First-principles data

According to SevenNet-0 (machine-learned potential), rhombohedral Ag1 Ga1 La1 Ni1 (#160) has a Hill-averaged shear modulus G_H of 19.69 GPa, a polycrystalline Young's modulus (Hill) of 54.10 GPa, a stiffness matrix element C11 of 112.3 GPa, a stiffness matrix element C12 of 67.13 GPa, a stiffness matrix element C13 of 60.68 GPa and a stiffness matrix element C33 of 71.21 GPa.
At the r²SCAN level, orthorhombic ordered Ti₀.₅Hf₀.₅Si (#26) shows an atomic volume of 15.9 Å³ per atom.